Calculated properties

| Formula | Symmetry | System | Functional | Density of states N(E) averaged over approximately EF ± 0.4 eV [states/eV per atom] |
|---|---|---|---|---|
| Pd2Au7CuSn6 | Pm | - | optPBE-vdW | 0.349 |
| Y-Cu-Ga compound Y2CuGa | P4/mmm, No. 123 | tin-on-gallium substitution (Sn_Ga), 1 in every 8 substituted | BEEF-vdW | 0.731 |
| Hf2AsP | R3m, No. 160 | neutral arsenic-site vacancy (V_As), 52-atom supercell | DFT-PBEsol | 0.264 |
| HfTaSe2Te2 | C2/m | - | HISS | 0.342 |